DFT results

- Cl-terminated Si(100)-(2×1), one Cl per dimer atom, etch step (*Si)GeCl3 + *Si-Cl → *Si-*Si + GeCl4(g), where the two that stay were already bonded before the step (GeCl4 leaving, with a neighbour's Cl; once the site has reacted with 2 Cl2; Ge in place of the reacting Si atom), 1.18 nm² cell: rev-vdW-DF2//r²SCAN+rVV10 (remark: r2SCAN+rVV10 missed its lab check on barriers; includes the strain of a crowded layer) activation barrier (from an intermediate) 0.16 eV, reverse barrier (from an intermediate) 0.36 eV, overall barrier (largest rise from any state to a later one, desorption included) 0.35 eV
- amorphous HfO2 with 6.7 OH per nm², reaction O-H* + Hf(OtBu)4 → O-Hf(OtBu)3* + tBuOH (Hf(OtBu)4 = tetrakis(tert-butoxo)hafnium) at a full inhibitor layer of butanethiol (bound by BuSH + OH* → C4H9S* + H2O; 3.3 per nm²), less one molecule per cell,, 1.19 nm² cell: HSE06-D3(BJ)//r²SCAN+rVV10 (remark: not checked against measurements; an unconfirmed saddle; crowded by its periodic images; one patch of a glass that a learned potential made) activation barrier (from the adsorbed state) 0.42 eV
- amorphous Si₃N₄ film surface with NH₂ and NH site densities of 4.3 and 4.3 nm⁻², respectively, reaction N-H* + Hf(NEtMe)4 → N-Hf(NEtMe)3* + HNEtMe (Hf(NEtMe)4 = tetrakis(ethylmethylamido)hafnium) at a full inhibitor layer of acetic acid (bound by AcOH + NH2* → C2H3O2* + NH3; 4.3 per nm²), less one molecule per cell,, 1.16 nm² cell: rev-vdW-DF2//r²SCAN+rVV10 (remark: not checked against measurements; crowded by its periodic images; its edge-sharing tetrahedra may be unusually reactive; one patch of a glass that a learned potential made; the slab has a lower form) activation barrier (from the adsorbed state) 1.29 eV
- a-MoO₃ surface (4.1 OH nm⁻²) representing the native oxide of molybdenum, reaction O-H* + MoCl5 → O-MoCl4* + HCl (with that O pulled off the surface), 1.46 nm² cell: rev-vdW-DF2//r²SCAN+rVV10 (remark: r2SCAN+rVV10 missed its lab check on barriers; from a constrained structure, not a true saddle; one patch of a glass that a learned potential made) activation barrier (from the adsorbed state) 0.79 eV, transition-state energy (relative to the separated reactants) -0.22 eV
- hydrogen-covered AlN(0001̄), reaction In(CH3)3(g) + H* → In(CH3)2* + CH4(g) (exchange with a surface group; the molecule's C atom bonds to the surface group's H atom, and the rest of the molecule stays on the surface) at a surface N atom, H on three top atoms in four, 1.00 nm² cell: rev-vdW-DF2//r²SCAN+rVV10 (remark: not checked against measurements) activation barrier (from the adsorbed state) 1.24 eV, transition-state energy (relative to the separated reactants) -0.28 eV, reverse barrier (from the adsorbed products) 1.09 eV
- F-terminated Si₀.₅Ge₀.₅(100)-(2×1) surface with one F per dimer atom, etch step F(g) → F (on its neighbour Ge), with none of the surface's bonds parted (the first reaction of F• near the Ge-Ge back bond of (*Ge)GeF3; once the site has reacted with 2 F2), 1.22 nm² cell: r²SCAN+rVV10 (remark: this method missed its lab check on barriers; a barrierless path may exist; a lower path may exist; another bond may react more easily; its electronic state is in doubt; one random arrangement of the alloy; semilocal DFT tends to lower or remove radicals' barriers; the etchant has already bound at the start; the saddle may be that of another motion) activation barrier (from the start of the path) 0.87 eV, transition-state energy (relative to the separated reactants) -2.77 eV
- amorphous SiO₂ with 4.1 OH per 100 Å² of surface, reaction OH* + benzotriazole → C6H4N3* + H2O, 1.45 nm² cell: r²SCAN+rVV10 (remark: this method missed its lab check on barriers; one patch of a glass that a learned potential made; the slab has a lower form) activation barrier (from the adsorbed state) 1.35 eV, transition-state energy (relative to the separated reactants) -0.09 eV
- clean copper (111) surface, reaction Ti(NMe2)4 → C8H23N4Ti* + H* (by C-H scission; Ti(NMe2)4 = tetrakis(dimethylamido)titanium), 0.88 nm² cell: rev-vdW-DF2//r²SCAN+rVV10 (remark: r2SCAN+rVV10 missed its lab check on barriers; crowded by its periodic images) activation barrier (from the adsorbed state) 0.91 eV, transition-state energy (relative to the separated reactants) -0.06 eV
- α-Al₂O₃(0001), hydroxylated, 15.3 bridging OH groups/nm², reaction O-H* + O-SiH2(NEt2)* → (O)2SiH2* + HNEt2 (later ligand exchange; following O-H* + SiH2(NEt2)2 → O-SiH2(NEt2)* + HNEt2; the grafted Si is bonded to one O of the surface), 1.37 nm² cell: ωB97M-V//r²SCAN+rVV10 (remark: r2SCAN+rVV10 missed its lab check on barriers; a higher saddle may lie on the way) activation barrier 0.92 eV, reverse barrier (from the adsorbed products) 0.37 eV
- bare TiN(100) surface, reaction RuO4 → RuO4* (between the inhibitors) at a full inhibitor layer of benzotriazole (bound by benzotriazole → C6H4N3* + ½ H2; 5.0 per nm²), 1.78 nm² cell: r²SCAN+rVV10 (remark: not checked against measurements; the adsorbed precursor is ionized, so this holds only at about one per cell; the top may be a constrained point on the way into the layer) activation barrier (from the adsorbed state) 2.80 eV
- 4H-SiC(0001), with one H on each top Si atom, etch step (*C)3SiH + Br(g) → (*C)3Si• + HBr(g) (Br• taking H), 0.98 nm² cell: rev-vdW-DF2//r²SCAN+rVV10 (remark: r2SCAN+rVV10 missed its lab check on barriers; no saddle was found; on the hexagonally stacked one of this polytype's two terraces; semilocal DFT tends to lower or remove radicals' barriers) activation barrier (from the adsorbed state) 0.57 eV
- amorphous Si₂N₂O slab bearing NH₂ (1.7 nm⁻²), OH (3.4 nm⁻²) and NH (3.4 nm⁻²), reaction O-H* + SiH3Me → O-SiH2Me* + H2 (SiH3Me = methylsilane), 1.18 nm² cell: r²SCAN+rVV10 (remark: this method missed its lab check on barriers; its edge-sharing tetrahedra may be unusually reactive; one patch of a glass that a learned potential made; the slab has a lower form) activation barrier (from the adsorbed state) 1.37 eV, transition-state energy (relative to the separated reactants) 0.97 eV
- ZrO₂ (amorphous), reaction Zr-O + NH3 → Zr-NH2 + H-O of one molecule with one Zr-O bond, at one 2.02 Å bond picked as typical, with the attacked Zr bonded to 7 O, and the leaving O to 3 Zr at angles of 107° and 145° to the bond: r²SCAN on r²SCAN+rVV10 geometries (remark: barely checked against measurements; a learned potential made the glass; other bonds change too; probably about 0.2 eV too low, to judge by coupled cluster on molecules; the search is unsure in glasses with a metal; includes the molecule's move from another atom, where it may react more easily; the attacked bond doesn't fully break) activation barrier (from the molecule's lowest state beside the bond) 1.02 eV
- clean tungsten (110) surface, reaction RuCpEt(CO)2 → C9H9O2Ru* + H* (by C-H scission; RuCpEt(CO)2 = dicarbonyl(cyclopentadienyl)(ethyl)ruthenium), 1.13 nm² cell: RPBE//r²SCAN+rVV10 (remark: r2SCAN+rVV10 missed its lab check on barriers) activation barrier (from the adsorbed state) 0.20 eV, transition-state energy (relative to the separated reactants) -1.14 eV
- clean Ge(001)-2×1, reaction SiH3Cl(g) → SiH3* + Cl* (dissociative adsorption; the two halves go to facing atoms of two dimer rows) at whichever two nearby dimer atoms give the lowest path (bare Ge and bare Ge), 2.56 nm² cell: r²SCAN+rVV10 (remark: this method missed its lab check on barriers; no saddle was found; the barrier from the intact adsorbed state is unknown) activation barrier (from the start of the path) 0.00 eV